| Compound | System | Functional | Remark | Result |
|---|---|---|---|---|
| hydroxylated monoclinic ZrO2 (-111) facet with 4.5 μ-OH groups per nm² | O atom (in C9H17N2O3Zr; bonded to 2 O) of the adsorbed product of the step O-Zr(C5H5)(NMe2)2* + O3 → O-Zr(NMe2)2(C5H5O3)* (earlier: ZrCp(NMe2)3 binds at O-H and loses NMe2 as HNMe2), surface coverage 0.75 nm⁻² | r²SCAN ΔSCF on r²SCAN+rVV10 geometries | its lab check passed, but had no case like this; the product may have lower forms | initial-state part of the O 1s shift (relative to the substrate's own line) 3.44 eV |
| hydroxyl-covered monoclinic HfO2(-111) with OH densities of 2.3 nm⁻² (terminal) and 2.3 nm⁻² (bridging) | O atom (bonded to Ru, and to Hf of the surface; one of 2 alike) of intact adsorbed RuO4, surface coverage 0.76 nm⁻² | r²SCAN ΔSCF on r²SCAN+rVV10 geometries | not checked against measurements | initial-state part of the O 1s shift (relative to O bonded to Ru in gaseous RuO4) -1.65 eV |
| surface of dried amorphous SiO2, with exposed Si atoms under strain and 1.4 free OH per square nanometre | O atom (bonded to H and C; donating an H bond to O) of intact adsorbed CF3COOH, surface coverage 0.69 nm⁻² | r²SCAN ΔSCF on r²SCAN+rVV10 geometries | not checked against measurements; one small patch, and a learned potential made the glass; the surface is metastable, as it has a lower form; at best metastable, as a reacted form is lower | initial-state part of the O 1s shift (relative to O bonded to H and C in gaseous CF3COOH) 1.15 eV |
| SiO2 film on the Si(110) substrate in model 2 | O atom (bonded to 2 Si at 1.61 to 1.62 Å with an angle of 122°; 3.3 Å from the defect's centre; 0.5 Å into the amorphous SiO2 from the interface) at a Si dangling bond (backed by three Si, a centre of the Pb family) (charge 0; spin moment 1 μB; 2.2 Å into the Si from the interface) in a stack | PBEsol ΔSCF on HSE06 geometries | atoms' shifts narrowly missed their lab check; one small model of the interface | initial-state part of the O 1s shift (relative to the same atom without the defect) -0.02 eV; final-state (screening) part of the O 1s shift (relative to the same atom without the defect) -0.03 eV |
| hydroxylated (0001) slab of hexagonal La2O3 (OH coverage: 10.0 nm⁻²) | surface O atom (bonded to 2 La, and to Hf of the adsorbate; 0.3 Å below the adsorbate-free surface's top heavy atom) beside the adsorbed product of the step O-H* + Hf(NMe2)4 → O-Hf(NMe2)3* + HNMe2, surface coverage 0.83 nm⁻² | r²SCAN ΔSCF on r²SCAN+rVV10 geometries | its lab check passed, but had no case like this; one of several forms of this termination; the surface is metastable, as it has a lower form; the substrate's O line converged slowly; the product may have lower forms | initial-state part of the O 1s shift (relative to the substrate's own line) -0.03 eV |